- Al at the fcc Ir Σ9 (114)[1-10] symmetric tilt GB, one impurity atom per 1.25 nm²: DFT-r2SCAN (remark: not checked against measurements; the parted cell's thin grains changed as it relaxed) free-surface segregation energy from a substitutional site in bulk Ir (negative if bound) (solute at its most stable site on either fracture surface) -0.83 eV
- Al at the Ir(111)/TiN(111) coincidence interface with N-terminated TiN, area per solute 1.02 nm², supercell with 16:13 surface cells, rotation angle 13.9°, in-plane strains in TiN of 0.8% and 0.8%: DFT-r2SCAN (remark: not checked against measurements; an idealized interface, with no sites tried inside the TiN) free-surface segregation energy from a substitutional site in bulk Ir (negative if bound) (solute on the Ir fracture surface) -0.62 eV